SiSe$_2$ (silicon diselenide) (P2$_1$/c), point defect Pd$_{Si}$ (site 2 of 2), 1 out of 8 / HSE06+D3(BJ) (remark: doubtful: this method may have relaxed the cell to another structure than the given one) / energy of substitution: 2.40 eV
NbMo$_2$VSe$_8$ (P$\bar{6}$m2), neutral point defect v$_{Se}$ (site 1 of 4), cell size N$_{atoms}$ = 36 / PBEsol+DMFT / largest local d moment surviving at long times in the paramagnet: 0.709 Bohr magnetons / largest instantaneous d-shell magnetic moment: 1.928 Bohr magnetons
InZn$_2$Ba$_4$ (R$\bar{3}$m) / r2SCAN / unit cell dimension a: 5.854 Å / c-axis lattice parameter: 28.56 Å / calculated density: 4.672 g cm⁻³ / average nearest-neighbor distance: 3.537 Å / minimum interatomic distance: 3.528 Å
Sn$_3$Si$_5$C$_6$Ge$_2$ (P1) / LDA / density of states N(E) averaged over approximately E$_F$ ± 0.4 eV: 0.128 states/eV per atom
Cu3AsS4 (P-43m), neutral As-on-S antisite, 32-atom cell, from the pure elements / vdW-DF2 (remark: doubtful: it includes the strain energy of another functional's geometry) / energy of formation: 1.67 eV
SnYCsCl$_6$ (P312), (11$\bar{2}$0) facet, t$_{film}$ = 14.3 Å / PBEsol / calculated lowest direct bandgap: 3.636 eV
Cu$_4$Au (Immm), neutral point defect V$_{Cu}$ (next to 4 Au and 8 Cu), cell size N$_{atoms}$ = 35 / optB88-vdW / density of states N(E) averaged over approximately E$_F$ ± 0.4 eV: 0.294 states/eV per atom
Pt5PdCu6 (P2/m), (001) surface, 13.0 Å film / HSE06 / calculated E$_{gap}$: 0.00 eV
Al$_2$Ir (P$\bar{6}$2m), (10$\bar{1}$0) facet, t$_{film}$ = 6.1 Å / HISS (remark: doubtful: it includes the strain energy of another functional's geometry) / surface energy per unit area: 2.11 J/m²
VInSe$_2$ (P$\bar{6}$m2), (11$\bar{2}$0) facet, t$_{film}$ = 4.9 Å / HISS (remark: doubtful) / calculated E$_{gap}$: 0.44 eV
NiTiHf$_2$ (P4/mmm) / PBEsol / density of states N(E) averaged over approximately E$_F$ ± 0.4 eV: 1.051 states/eV per atom
Sn$_2$SrBa$_3$O$_8$ (Amm2) / r2SCAN / volume per atom: 16.1 A^3/atom